crystal, space group, system, theory, length of lattice vector a [Å], cell length c [Å], ρ [g/cm^3], average distance from each atom to its closest neighbor [Å], minimum first-shell coordination distance d_min of C [Å], maximum distance from C to its first-shell neighbors [Å]
C3Si2, R3m, +1% biaxial strain in the (0001) plane, PBEsol, 3.021, 37.44, 3.105, 1.742, 1.529, 1.885